Simulation summary

Crystal & Space group & Case & Theory & Remark & Result \\
\hline
Nb1 O6 Sr2 Ti1 & P4/mmm, No. 123 & +1.5% [110]/[001] shear strain & optB88-vdW & - & near-Fermi-level density of states (DOS, window half-width ≈ 0.2 eV) 0.201 states/eV per atom; E(ε) − E(0) 0.820 meV atom⁻¹; shearing stress (τ) 1.356 GPa \\
LaIr2Si2 & P4/nmm & +1% uniaxial strain along [001] & optB88-vdW & doubtful & near-Fermi-level density of states (DOS, window half-width ≈ 0.2 eV) 0.599 states/eV per atom \\